an added Sc atom in a-SiN:H (H content 20 at.%) (charge +1, Fermi level at mid-gap, mean over cells' lowest sites) was studied in PBEsol on r²SCAN geometries (remark: not checked against measurements; the glass is a bond-switching model; the guest binds to a flaw of the glass in some cells), where its solution energy referenced to bulk Sc equals -1.77 eV and its dissolution energy with respect to a free Sc atom equals -6.30 eV.
A zirconium dopant on a hafnium site (ZrHf) in HfC (hafnium monocarbide) [Fm-3m] (rich limits set by the pure elements or spontaneous vacancies, ignoring other compounds) was studied in PBEsol on r²SCAN geometries (remark: not checked against measurements), where its Zr impurity formation energy in the Hf-rich limit, referenced to bulk Zr equals -0.63 eV and its Zr impurity formation energy in the C-rich limit, referenced to bulk Zr equals -1.85 eV.
Within RPBE on r²SCAN geometries, an interstitial beryllium atom (Be<sub>i</sub>) in TiSi<sub>2</sub> (titanium disilicide) [Cmcm] (remark: not checked against measurements) is found to have a solution energy of Be relative to bulk Be of 1.58 eV.
Interstitial Cl in Ta2AlC [P63/mmc] (most stable site, Cl next to 2 Ta and 3 Al, Cl taken from HCl with release of H2) was studied in r²SCAN+rVV10 on rescaled r²SCAN geometries (remark: not checked against measurements), where its solution energy E<sub>sol</sub> excluding zero-point energy equals 2.93 eV and its solution energy E<sub>sol</sub> with r²SCAN ZPE equals 2.94 eV.
an extra Si atom in amorphous W50Si20N30 (relaxed from the largest voids, mean over sites) was studied in RPBE on r²SCAN geometries (remark: not checked against measurements; a learned potential made the glass; the glass settled further at some sites), where its solution energy referenced to bulk Si equals 0.66 eV.
Within RPBE on rescaled r²SCAN geometries, N trapped at a vacancy of W in WC [P-6m2] (N next to 5 W and 1 C, host C displaced off the lattice sites, including the vacancy's formation, N taken from N2 gas, removed W referred to the pure element) (remark: not checked against measurements) is found to have a solution energy E<sub>sol</sub> excluding zero-point energy of 6.03 eV and a solution energy E<sub>sol</sub> with r²SCAN ZPE of 6.06 eV.
Within r²SCAN, a vanadium dopant on a gold site in AuAl<sub>2</sub> (purple gold) [Fm-3m] (remark: not checked against measurements) is found to have a heat of solution of vanadium (references: bulk V and bulk Au) of 3.30 eV.
A chromium dopant on a tantalum site (CrTa) in TaC (tantalum monocarbide) [Fm-3m] was studied in PBEsol on r²SCAN geometries (remark: not checked against measurements), where its heat of solution of chromium (references: bulk Cr and bulk Ta) equals 1.88 eV.